h-BN [P63/mmc], C on N's site next to C on N's site, at the measured lattice, charge +1, spin 1/2, about C2v symmetry, nucleus: N with 3 B at 1.42 to 1.46 Å, 2.56 Å from the atom with the most spin / HSE06 / nitrogen-14 hyperfine interaction tensor eigenvalue closest to zero: -1.94 MHz / ¹⁴N A-tensor eigenvalue of intermediate magnitude: -2.35 MHz / principal ¹⁴N hyperfine coupling constant of largest magnitude: 17.9 MHz / core-polarization correction to the ¹⁴N Fermi-contact hyperfine coupling: -6.67 MHz